Computed values

We ran PET-OMat-S (machine-learned potential) on Ni2Si (Pnma) (+2% uniaxial strain along [010], other dimensions held) and found that its E_strain is 4.423 meV atom⁻¹ and its uniaxial normal stress (compression negative) is 6.281 GPa.
We ran r²SCAN+D3(BJ) on YPd₂Al (P6₃/mmc) (under biaxial strain of -1% in the (0001) plane) and found that its mean density of states in a window of roughly ±0.2 eV centred on EF is 0.538 states/eV per atom, its E_strain is 2.371 meV atom⁻¹ and its mean in-plane stress σ∥ (positive = tensile) is -1.971 GPa.
When FeMnO₃ (P2₁/m) (under 12 GPa) is calculated with PBEsol+SOC, the magnetization M is 1.4 Bohr magnetons per atom.
When LaNi2Ge (Cmcm) (-1.6% biaxial strain in the (001) plane) is calculated with HSE06, the theoretical band gap Eg is 0.0 eV.
When Ti3MoAl2 (Cmmm) (-1.5% biaxial strain in the (100) plane) is calculated with EAM (force field), the volume is 17 Å³ per atom.
When Ta₅Mn₂ (C2/m) is calculated with r²SCAN, the theoretical band gap Eg is 0.0 eV.
We ran LDA on Ta₂Pt₂Se₅Te₃ (P3m1) (remark: doubtful: it includes the strain energy of another functional's geometry) and found that its formation energy is -0.4 eV per atom.
When 2H-WSSe is calculated with r²SCAN, the mean density of states in a window of roughly ±0.2 eV centred on EF is 0.388 states/eV per atom.